HSE06 predicts that Hg$_{4}$BeSe$_{5}$ in I$\bar{4}$, no. 82 has a calculated band gap of 0.6 eV.

HSE06 predicts that Bi$_{12}$PdTa$_{2}$WO$_{28}$ in P1, no. 1 has a calculated band gap of 2.0 eV.

HSE06 gives Cu2S in P21 a calculated band gap of 1.6 eV. When Cu2S (phase not stated) is measured, the band gap is 1.2 eV (0 K).

DD-r²SCANH with spin-orbit coupling gives GeSeS in P2$_{1}$/c, no. 14 a calculated band gap of 3.1 eV.

HSE06 predicts that ZnGa$_{2}$TiN$_{4}$ in Pmn2$_{1}$, no. 31 has a calculated band gap of 4.0 eV.

r2SCAN gives AgO$_{2}$ in Pa$\bar{3}$, no. 205 a calculated band gap of 0.0 eV.

HSE06 predicts that Gd16Ga8O35 in P1 has a calculated band gap of 3.5 eV.

HSE06 predicts that AgZn$_{2}$AlSe$_{3}$S in Cm, no. 8 has a calculated band gap of 2.5 eV.